Crystal  Symmetry  Theory  Remark  Result
Cd2OS  Cmc21  r²SCAN + spin-orbit coupling  The undoped crystal's own electrons and holes change the coefficient by 10 μV/K or more up to 10¹⁸ per cm³ at 600 K and up to 10¹⁹ at 900 K, and the second set's often at heavier doping and lower temperature too. Those values, of which some even have their sign reversed, hang on the gap, and on giving electrons and holes the same relaxation time. r2SCAN usually makes a gap too narrow. HSE06 gives these bands a gap of 1.06 eV  number density of carriers of each sign without doping at 300 K 1e+15 cm^-3; number density of carriers of each sign without doping at 600 K 3.2e+17 cm^-3; number density of carriers of each sign without doping at 900 K 2.7e+18 cm^-3
Bi1 Ga1 Mg2 O6  R3, no. 146  DFT (r2SCAN)  signs depend on the cell's orientation  second-order nonlinear coefficient d33 13.5 pm/V; second-order nonlinear coefficient d22 -6.42 pm/V; second-order nonlinear coefficient d11 5.58 pm/V; second-order nonlinear coefficient d31 1.20 pm/V